First-principles data

crystal & symmetry & system & method & remark & result \\
\hline
monoclinic (P21/c) Hf0.5Zr0.5O2 with N on 1.56% of the anion sites and F on 1.56% of the anion sites & - & stress-free, one quasi-random Hf16Zr16O62NF cell & DFT (LDA) & not checked against measurements & calculated band-gap energy (counting any defect levels) 3.52 eV \\
the gas-phase reaction Mg(SMe)2 → Mg(SMe) + SMe & - & - & a collision-limit estimate on PBE0-D3(BJ) & not checked against measurements & log10 of the upper-bound first-order rate constant (s⁻¹) in the high-pressure limit at 200 °C -14.4; log10 of the upper-bound first-order rate constant (s⁻¹) in the high-pressure limit at 300 °C -8.7; log10 of the upper-bound first-order rate constant (s⁻¹) in the high-pressure limit at 400 °C -4.7 \\
gas-phase dissociative ionization e⁻ + MeNHNH2 → CH3NHNH + H⁺ + 2 e⁻ & - & parent molecule: methylhydrazine & PBE0-D3(BJ)//ωB97X-D3(BJ) & - & thermochemical threshold at 0 K 16.88 eV \\
loss of one I ligand (Al(Me-amd)I2* → Al(Me-amd)I* + I*) on the Al/Ni-terminated NiAl(110) slab & - & Me-amd: N,N'-dimethylacetamidinate & rev-vdW-DF2 & an earlier saddle may be higher & aluminum-iodine distance in the activated complex (bond being broken) 3.19 Å; ν$_{imag}$ of the transition state (magnitude, slab frozen) 32 cm-1; q$_{Bader}$(ads) at the TS 0.14 e \\
Co on the Ti site at the (011) twin boundary in C54 TiSi$_{2}$ & - & one solute atom per 1.13 nm², with a the shortest axis and c the longest & DFT-r2SCAN & not checked against measurements & ΔE$_{seg}$ for the lowest-energy segregation site, bulk TiSi$_{2}$ substitutional reference (negative = attractive) 0.03 eV \\
amorphous In-Ga oxide (In:Ga = 1:2) & - & O atom (neighbours Ga at 1.84 Å (which has 5 O), Ga at 1.90 Å (4 O), In at 2.23 Å (3 O); 3.61 Å from the defect) at an O vacancy holding one H (charge 0; as H on metal; the missing O was bonded to 1 In and 3 Ga; nearest metals Ga at 2.1 Å, In at 2.1 Å, Ga at 2.3 Å, Ga at 2.4 Å and Ga at 3.3 Å) & DFT-r2SCAN & a learned potential made the glass; this form is never the stable one in HSE06 & s-orbital spin population in the atom's PAW sphere 0.008 electrons; p-electron spin moment of the atom within its PAW sphere 0.042 electrons \\
complex of one oxygen vacancy and 2 fluorine atoms near the a-Al$_{2}$O$_{3}$/a-In$_{3}$GaZn$_{2}$O$_{8}$ interface & - & 5.2 Å into the amorphous Al2O3 from interface 1 & DFT-HSE06 & one site in one model; a nearby site is lower; a lower state of another sort isn't counted; a lower structure may be missing; not checked against measurements & energy change on passivation, atoms exchanged with F$_{2}$ molecules, Fermi level at midgap of amorphous In$_{3}$GaZn$_{2}$O$_{8}$ (negative if exothermic) -5.55 eV; reaction energy of defect + 2 HF → passivated defect + H$_{2}$ (negative if exothermic), Fermi level at mid-gap of amorphous In$_{3}$GaZn$_{2}$O$_{8}$ 0.26 eV \\
cadmium(II) selenide (CdSe) & F-43m & intrinsic stacking fault (ISF) on (111) & r2SCAN with an RPA correction & - & fault energy per unit area -4.1 mJ/m² \\
O vacancy near the interface of HfO$_{2}$/SiO$_{2}$ on the Si(001) substrate & - & 0.5 Å into the amorphous SiO2 from interface 2, the first interface of SiO2 with HfO2, at a site bonded to 2 Hf + 1 Si & DFT-r2SCAN & one site in one model; the defect moves or rebonds away from this site; the same calculation in HSE06 missed its lab check & thermodynamic charge-state transition energy (+2/0) from the top of the silicon valence band 0.67 eV \\
IGZO (ZnInGaO$_{4}$) & R3m & Ba$_{\mathrm{In}}$, with the pure elements as reservoirs & rev-vdW-DF2 with HSE06 band edges & not checked against measurements & formation energy with the Fermi level at midgap 0.56 eV; thermodynamically stable charge state at E$_{F}$ = E$_{VBM}$ + E$_{g}$/2 -1 e \\
gaseous ICN & - & name: cyanogen iodide & ωB97M-V//ωB97X-D3(BJ) & - & ionization energy without geometry relaxation 10.77 eV; AIE 10.74 eV \\
alpha-cristobalite SiO$_{2}$ (101) surface, single silanol coverage 4.9 /nm² & - & reaction O-H* + HfCl4 → O-HfCl3* + HCl (first ligand exchange), 1.63 nm² cell & ωB97M-V//r2SCAN+rVV10 & not checked against measurements & adsorption energy prior to reaction, negative for binding -1.24 eV; ΔE$_{rxn}$ from the separated reactants to the separated products -0.75 eV \\
gas-phase EI fragmentation HO$_{2}$ + e⁻ → [O$_{2}$]⁺ + H + 2e⁻ & - & parent molecule: hydroperoxyl radical & r2SCAN-D4//ωB97X-D3(BJ) & not checked against measurements & thermochemical threshold at 0 K 14.33 eV \\
amorphous 3:2:1 indium-gallium-zinc oxide & - & In atom (neighbours O at 2.03, 2.06, 2.10, 2.21 and 2.30 Å; nearest metal Ga at 3.13 Å; 2.44 Å from the defect) at an O vacancy (charge +1; the missing O was bonded to 3 In; nearest metals In at 2.1 Å, In at 2.4 Å, In at 3.2 Å, In at 3.3 Å and Ga at 3.5 Å) & DFT-r2SCAN & a learned potential made the glass; it may ionize in a larger cell; this form is never the stable one in HSE06 & s-orbital spin population in the atom's PAW sphere 0.018 electrons; p-electron spin moment of the atom within its PAW sphere 0.007 electrons; d component of the site-projected spin magnetisation (PAW sphere) 0.003 electrons \\
gaseous SbH2 & - & name: antimony dihydride & binary-encounter-Bethe (BEB) theory on Hartree-Fock orbitals with an ωB97M-V threshold & not checked against measurements & total ionisation cross section σ$_{ion}$ for 10 eV electrons 0.236 Å²; total ionisation cross section σ$_{ion}$ for 12 eV electrons 0.895 Å²; total ionisation cross section σ$_{ion}$ for 15 eV electrons 2.09 Å²; total ionisation cross section σ$_{ion}$ for 20 eV electrons 3.60 Å²; total ionisation cross section σ$_{ion}$ for 30 eV electrons 5.28 Å²; total ionisation cross section σ$_{ion}$ for 50 eV electrons 5.99 Å² \\
elementary step BHBr$_{2}$* + * → BBr$_{2}$* + H* on W(110) & - & - & optB88-vdW//rev-vdW-DF2 & not checked against measurements & surface reaction energy ΔE, each adsorbate in its own cell 0.18 eV \\